* splitting of a free GeH2Br2 molecule into neutral GeH2Br and Br fragments: CCSD(T)//ωB97X-D3(BJ) (remark: not checked against measurements) D_0 3.42 eV
* gas-phase dissociation TaMe3 → TaMe2 + CH3: ωB97M-V//ωB97X-D3(BJ) (remark: not checked against measurements; a ground state's spin is unsure; spin-contaminated) D_0 3.11 eV
* removal of OH from gaseous MgCl(OH) to leave MgCl: PBE0-D3(BJ)//ωB97X-D3(BJ) (remark: not checked against measurements) D_0 4.37 eV
* gas-phase dissociation MgH(NMe2) → Mg(NMe2) + H: r²SCAN-D4//ωB97X-D3(BJ) (remark: not checked against measurements) D_0 2.81 eV
* gas-phase dissociation Ta(NEt)Cl3 → Ta(NEt)Cl2 + Cl: B2GP-PLYP-D3(BJ)//ωB97X-D3(BJ) (remark: not checked against measurements) D_0 4.99 eV
* the gas-phase dissociation SeCl(SH) → Se(SH) + Cl: PBE0-D3(BJ)//ωB97X-D3(BJ) (remark: not checked against measurements) D_0 2.42 eV
* splitting of a free RuHF molecule into neutral RuH and F fragments: CCSD(T)//ωB97X-D3(BJ) (remark: not checked against measurements; a ground state's spin is unsure) D_0 4.50 eV
* the gas-phase dissociation InMe(NMe2) → In(NMe2) + CH3: CCSD(T)//ωB97X-D3(BJ) (remark: not checked against measurements) D_0 0.75 eV
* splitting of a free BH(OH) molecule into neutral B(OH) and H fragments: PBE0-D3(BJ)//ωB97X-D3(BJ) (remark: not checked against measurements) D_0 2.50 eV
* gas-phase dissociation InMe2(NEt2) → InMe(NEt2) + CH3: PBE0-D3(BJ)//ωB97X-D3(BJ) (remark: not checked against measurements) D_0 2.61 eV
* splitting of a free SiCl3(NCO) molecule into neutral SiCl2(NCO) and Cl fragments: PBE0-D3(BJ)//ωB97X-D3(BJ) (remark: not checked against measurements) D_0 4.63 eV
* the gas-phase dissociation As(SH)2 → As(SH) + SH: B2GP-PLYP-D3(BJ)//ωB97X-D3(BJ) (remark: not checked against measurements) D_0 2.51 eV
* gas-phase dissociation dmp → (CH3)2NCH2CH2CH + H, parent molecule: 3-dimethylaminopropyl radical: ωB97M-V//ωB97X-D3(BJ) (remark: not checked against measurements; a ground state's spin is unsure) D_0 4.62 eV
* the gas-phase dissociation TiCpBr2 → TiCpBr + Br: ωB97M-V//ωB97X-D3(BJ) (remark: not checked against measurements) D_0 3.58 eV
* the gas-phase dissociation MoMe5 → MoMe4 + CH3: ωB97M-V//ωB97X-D3(BJ) (remark: not checked against measurements) D_0 1.22 eV